DFT results

| formula | symmetry | system | method | remark | classical barrier for hole capture at charge state -1 (configuration-coordinate diagram) [eV] | Marcus-theory energy barrier to hole capture, initial charge -1 [eV] |
|---|---|---|---|---|---|---|
| monoclinic ZrO2 | P21/c | Au on Zr's site, net spin 1 μB at charge 0 and 0 μB at charge -1 | HSE06 | one charge is never the lowest (negative U); the host also self-traps holes; from an extrapolated curve; such barriers missed their lab check, and real ones can be far lower | 0.00 | 0.01 |